Simulation summary

1. GaBP2 (space group R3m), neutral missing P atom (next to 3 B and 1 Ga), 28-site supercell: PBEsol mean outward shift of the defect site's first shell of neighbours 0.165 Å, largest shift of a host atom 0.658 Å
2. Ga3AsSb2 (space group Cm), neutral missing Ga atom (next to 1 As and 3 Sb), 30-site supercell: PBE mean outward shift of the defect site's first shell of neighbours -0.324 Å, largest shift of a host atom 0.398 Å
3. ordered Ga0.5Al0.5As (space group Cm), neutral missing As atom (site 1 of 4), -0.8% biaxial strain in the (100) plane (hexagonal {0001}), 32-atom supercell: PBEsol mean outward shift of the defect site's first shell of neighbours -0.179 Å, largest shift of a host atom 0.548 Å
4. Hf3TiC4 (space group Cmmm), neutral Hf vacancy (site 1 of 2), 32-atom cell: PBE mean outward shift of the defect site's first shell of neighbours 0.071 Å, largest shift of a host atom 0.085 Å
5. NbS2 (space group P63/mmc), neutral Nb vacancy, 24-atom cell: PBE+D3(BJ) mean outward shift of the defect site's first shell of neighbours 0.013 Å, largest shift of a host atom 0.064 Å
6. B2 TiRu (space group Pm-3m), neutral Ru vacancy, 32-atom cell: r2SCAN mean outward shift of the defect site's first shell of neighbours -0.063 Å, largest shift of a host atom 0.063 Å
7. TaSiC2 (space group P63mc), neutral Si-on-C antisite (next to 3 Si and 1 Ta), 32-site supercell: PBEsol mean outward shift of the defect site's first shell of neighbours 0.286 Å, largest shift of a host atom 0.552 Å
8. ordered ZnSe0.5Te0.5 (space group P-4m2), neutral missing Se atom, 32-site supercell: PBEsol mean outward shift of the defect site's first shell of neighbours 0.001 Å, largest shift of a host atom 0.747 Å
9. TaNb2Al9 (space group Immm), neutral Al vacancy (site 4 of 4), 36-atom cell: r2SCAN mean outward shift of the defect site's first shell of neighbours -0.022 Å, largest shift of a host atom 0.058 Å
10. Ti2TaNbSi4 (space group Pmmm), neutral Nb-on-Si antisite (site 2 of 2), 32-site supercell: r2SCAN mean outward shift of the defect site's first shell of neighbours -0.001 Å, largest shift of a host atom 0.192 Å
11. Nb2LiNaO6 (space group R3), neutral Li-on-Nb antisite (site 1 of 2), 40-site supercell: PBEsol mean outward shift of the defect site's first shell of neighbours 0.101 Å, largest shift of a host atom 0.409 Å
12. NaCl-type sodium bromide, neutral missing Br atom, 32-site supercell: PBE mean outward shift of the defect site's first shell of neighbours 0.044 Å, largest shift of a host atom 0.044 Å
13. Al2NP (space group R-3m), neutral Al-on-P antisite, 28-site supercell: r2SCAN mean outward shift of the defect site's first shell of neighbours 0.103 Å, largest shift of a host atom 0.274 Å
14. ordered NbS1.5Se0.5 (space group P3m1), neutral missing S atom (site 3 of 3), 24-site supercell: PBE+D3(BJ) mean outward shift of the defect site's first shell of neighbours 0.171 Å, largest shift of a host atom 0.326 Å
15. Ge2As2Te5 (space group P-3m1), neutral missing Ge atom, 36-site supercell: rev-vdW-DF2 mean outward shift of the defect site's first shell of neighbours -0.028 Å, largest shift of a host atom 0.364 Å
16. Zr2HfSe6 (space group P-3m1), neutral missing Hf atom, 36-site supercell: PBE+D3(BJ) mean outward shift of the defect site's first shell of neighbours -0.050 Å, largest shift of a host atom 0.077 Å
17. TiSnS2Se2 (space group P3m1), neutral Se vacancy (site 1 of 2), 24-atom cell: PBE+D3(BJ) mean outward shift of the defect site's first shell of neighbours 0.238 Å, largest shift of a host atom 0.244 Å
18. CuPt-ordered InAlP2 (space group R3m), neutral P vacancy (next to 3 Al and 1 In), 28-atom cell: PBEsol mean outward shift of the defect site's first shell of neighbours -0.136 Å, largest shift of a host atom 0.883 Å
19. MoV4Ta (space group F-43m), neutral Mo-on-Ta antisite, 24-site supercell: PBEsol mean outward shift of the defect site's first shell of neighbours -0.008 Å, largest shift of a host atom 0.015 Å
20. NiHf6Sb2 (space group P31m), neutral missing Sb atom, 27-site supercell: PBE mean outward shift of the defect site's first shell of neighbours -0.046 Å, largest shift of a host atom 0.090 Å
21. Zn2Cd3MgTe6 (space group P3m1), neutral missing Te atom (site 6 of 6), 36-site supercell: PBEsol mean outward shift of the defect site's first shell of neighbours -0.497 Å, largest shift of a host atom 1.050 Å
22. ordered Ge1.5Si1.5N4 (space group Imm2), neutral missing Si atom (4-fold site), 28-site supercell: PBE mean outward shift of the defect site's first shell of neighbours 0.346 Å, largest shift of a host atom 0.468 Å
23. Mg2CdHgTe4 (space group P1), neutral Hg vacancy, 32-atom cell: PBEsol mean outward shift of the defect site's first shell of neighbours -0.295 Å, largest shift of a host atom 0.328 Å
24. InBP2 (space group R3m), neutral B vacancy, 28-atom cell: r2SCAN mean outward shift of the defect site's first shell of neighbours -0.281 Å, largest shift of a host atom 1.887 Å